Ru<sub>2</sub>MnGe (space group Fm-3m, No. 225)
functional: r2SCAN
R at λ = 450 nm: 52 %
R at λ = 550 nm: 53 %
R at λ = 633 nm: 52 %
R at λ = 650 nm: 53 %

V<sub>4</sub>W<sub>3</sub>Mo (space group Pmmm, No. 47)
functional: r2SCAN
R at λ = 450 nm: 56 %
R at λ = 550 nm: 57 %
R at λ = 633 nm: 57 %
R at λ = 650 nm: 57 %